Simulation summary

compound, symmetry, method, result
Cr4Mn, I4/m, r²SCAN, mean Bader basin volume (Cr) 13.4 Å³; mean Bader basin volume (Mn) 13.7 Å³
TaFe2, P63/mmc, r²SCAN, log moment slope with log volume 1.26; hydrostatic bulk modulus 194 GPa
SrAl2Sn2, I4/mmm, r²SCAN, states at the Fermi level 0.21 per eV per atom
CoAsP, P2_1, r²SCAN shifted to the HSE06 gap, refractive index at 589 nm (at 41° from a) 4.93; refractive index at 589 nm (along b) 5.01; refractive index at 589 nm (at 16° from c) 5.12